DFT results

low-density non-crystalline InGaZnO₄ (mass density 5.24 g/cm³), O atom (bonded to 2 In and 1 Ga; 3.69 Å from the defect) at an O vacancy holding one H (charge -1; as H on metal; the missing O was bonded to 2 Ga and 1 Zn; nearest metals Ga at 1.4 Å, Ga at 1.4 Å, Zn at 1.9 Å, Ga at 3.8 Å and In at 3.8 Å) by r²SCAN (remark: such values missed their lab check; a learned potential made the glass; metals trap two of the electrons, and in HSE06 such forms are almost never as stable as charge +1) → NQCC C_Q for ¹⁷O 5.25 MHz, quadrupole asymmetry parameter η 0.20